- methylated a-SiO2 slab modeling SiOCH, bearing 2.8 Si-CH3 groups and 1.4 OH groups per nm², H2 adsorbed on a full inhibitor layer of CF3COOH (bound by CF3COOH + OH* → C2O2F3* + H2O; 0.7 per nm²), at a gas pressure of 10 Pa, in a 1.45 nm² simulation cell: transition-state theory on r2SCAN+rVV10 (remark: this method missed its lab check on layers' densities and losses; one patch of a glass that a learned potential made; the slab may have a lower form) log10 of the fractional coverage of physisorbed or chemisorbed intact molecules in equilibrium with the gas at 250 °C, not counting reactions -6.9